Simulation summary

DFT-r2SCAN predicts that InAlSb2 (Amm2) has a formation enthalpy of 0.02 eV atom⁻¹.